First-principles data

DFT (PBEsol) run on WSSe, 2D sheet, -2.4% biaxial strain in its plane finished: strain-induced change in total energy = 19.32 meV/atom, mean in-plane stress (σxx + σyy)/2 (negative in compression) = -4.478 N/m
MACE-MPA-0 (machine-learned potential) run on GaAlP2 [Cm], +3% biaxial strain in the (010) plane, other dimensions held finished: strain-induced change in total energy = 23.64 meV/atom, average in-plane stress (tensile positive) = 5.719 GPa